DFT results

Q: What does GAM give for Mg₂Cd₄SeTe₅ (space group P3m1)?
A: The directionally averaged hole effective mass (harmonic mean) is 0.226 m0, the arithmetic mean of the Voigt and Reuss shear moduli is 13.25 GPa, the Hill-averaged Young's modulus is 34.77 GPa, the c11 is 51.51 GPa and the c12 is 21.99 GPa.